DFT results

1. Cu2BeGeS4 [I-42m]: r²SCAN crystallographic density Dx 4.08 g/cm³, energy relative to competing phases 26 meV/atom, energy of cohesion 4.00 eV atom⁻¹
2. HfTiMo [No. 156]: r²SCAN crystallographic density Dx 9.99 g/cm³, energy relative to competing phases 86 meV/atom, energy of cohesion 5.56 eV atom⁻¹, DOS at the Fermi level 0.85 per eV per atom
3. K₃S₃Cl [No. 40]: r²SCAN+rVV10 crystallographic density Dx 2.01 g/cm³, energy relative to competing phases 60 meV/atom, energy of cohesion 3.19 eV atom⁻¹
4. MgPtP [F-43m]: r²SCAN crystallographic density Dx 8.09 g/cm³, energy relative to competing phases 221 meV/atom, energy of cohesion 4.22 eV atom⁻¹, DOS at the Fermi level 0.47 per eV per atom
5. NiAs-type zirconium monotelluride [No. 194]: r²SCAN+rVV10 crystallographic density Dx 7.62 g/cm³, energy relative to competing phases 81 meV/atom, energy of cohesion 5.24 eV atom⁻¹, DOS at the Fermi level 0.36 per eV per atom
6. Tl₃V₅O₁₄ [No. 157]: r²SCAN crystallographic density Dx 5.20 g/cm³, energy of cohesion 5.36 eV atom⁻¹
7. BaRh₂B₂ [No. 139]: r²SCAN crystallographic density Dx 6.93 g/cm³, energy relative to competing phases -60 meV/atom, energy of cohesion 5.64 eV atom⁻¹, DOS at the Fermi level 0.22 per eV per atom
8. Na4AlGe [P4/nmm]: GGA-PBEsol crystallographic density Dx 1.85 g/cm³, DOS at the Fermi level 0.34 per eV per atom